SrZnFe(PO4)2 (P-1) was studied in Boltzmann equation in r2SCAN+U (remark: without scattering by spins), where its ratio of κ_ph along the most conductive direction to that along the least conductive (300 K, Boltzmann equation, r²SCAN+U) equals 1.28, its lowest directional κ_L at 300 K (r²SCAN+U) equals 2.01 W/mK and its r2SCAN+U BTE lattice thermal conductivity κ_lat at 300 K, averaged over x, y and z equals 2.32 W/mK.
MoFe2 Laves phase(10-12) surface (P6_3/mmc) was studied in DFT (r2SCAN), where its surface energy σ equals 2.69 J m⁻².
Within r2SCAN+rVV10, CuGa2AsTe2 (I-4m2) is found to have a lattice contribution to the thermal conductivity along a at 300 K (Boltzmann transport, r2SCAN functional) of 15.93 W/mK, a component of the lattice thermal conductivity tensor along b at 300 K (DFT-r2SCAN, BTE) of 15.93 W/mK, a κ_L along c at 300 K (r2SCAN-BTE) of 9.78 W/mK, a thermal-conductivity-weighted median phonon mean free path at 300 K from r2SCAN BTE calculations of 108.9 nm, an isotope-pure κ_ph at T = 300 K, averaged over directions (BTE, r2SCAN) of 14.27 W/mK and a four-phonon scattering fraction for heat-carrying modes at 300 K from the Boltzmann transport equation with r2SCAN of 14.4 %.
Mg8ZnN6 (P6_3/mcm) was studied in DFT (r2SCAN), where its lattice contribution to the thermal conductivity along a at 300 K (Boltzmann transport, r2SCAN functional) equals 6.09 W/mK, its component of the lattice thermal conductivity tensor along b at 300 K (DFT-r2SCAN, BTE) equals 6.09 W/mK, its κ_L along c at 300 K (r2SCAN-BTE) equals 8.66 W/mK, its thermal-conductivity-weighted median phonon mean free path at 300 K from r2SCAN BTE calculations equals 44.8 nm, its isotope-pure κ_ph at T = 300 K, averaged over directions (BTE, r2SCAN) equals 7.13 W/mK and its four-phonon scattering fraction for heat-carrying modes at 300 K from the Boltzmann transport equation with r2SCAN equals 4.1 %.
Mg2BN2Br (C2/c) was studied in hybrid DFT (HSE06), where its V/N equals 15.4 A^3/atom.
Within r2SCAN+rVV10, Pb2Bi2Te5 (P-3m1) is found to have a net magnetization of 0.00 Bohr magnetons per atom.
Within DFT (r2SCAN), Sr3Zr2O7(100) surface (Cmcm) is found to have an IP of 4.33 eV.
ordered Mg0.8Cd0.2Se (R3m) was studied in hybrid DFT (HSE06), where its theoretical minimum direct energy gap equals 2.69 eV and its theoretical E_g (with SOC) equals 2.56 eV.